[BEEF-vdW] Al2 As1 In2 N3 (Cm, no. 8): E_form = -0.30 eV/atom
[BEEF-vdW] Ba4 O3 (P-43m, no. 215): calculated band gap = 0.21 eV
[G0W0+BSE] Ga1 I1 O6 Pb1 (P312, no. 149), biaxially strained by +1% in the (0001) plane, cell otherwise fixed: E_b (lowest direct exciton) = 0.537 eV, optical gap (lowest bright exciton) = 4.184 eV, n_BSE(589 nm) = 2.020
[HSE06] In4SbP3 (Cm): calculated band gap = 0.47 eV
[r²SCAN] LaTi2GaC (P4/mmm): E_form = -0.29 eV/atom
[HSE12s] Ca1 Cu1 Ni1 Si2 (I-4m2, no. 119): elastic constant C33 = 172.1 GPa, elastic constant C44 = 57.84 GPa, Poisson's ratio ν_H in the Hill approximation = 0.276, isotropic aggregate V_P = 6.197 km s⁻¹, transverse sound velocity v_t of the polycrystalline aggregate = 3.448 km s⁻¹, θ_D from elastic constants = 456.5 K
[r2SCAN-L] C6 Nb1 Ta5 (P-3m1, no. 164) (remark: doubtful: it includes the strain energy of another functional's geometry): E_form = -0.68 eV/atom
[r2SCAN+SOC] Ge1 O8 Ti2 Zr1 (Pmmm, no. 47) (remark: doubtful: the cell and its end members may not have kept one structure): mixing energy relative to Zr3GeO8 and Ti3GeO8 in the Pmmm structure = 41.07 meV atom⁻¹
[r²SCAN] Pt5Au (P4/mmm), at 10 GPa (remark: without LO-TO splitting): ω_max(Γ) = 202 cm^-1
[r²SCAN] O8 Sc4 Sn1 (C2/m, no. 12): d_avg (Sc site to first-shell neighbours) = 2.069 Å
[PBEsol] Al1 In1 (P-1, no. 2), at the lattice parameters of InSn: mean NN distance = 3.206 Å, mean distance between the aluminum site and the 12 closest atoms = 3.335 Å
[AM05] Au3Zn (P63/mmc): density of states N(E) averaged over approximately E_F ± 0.2 eV = 0.293 states/eV per atom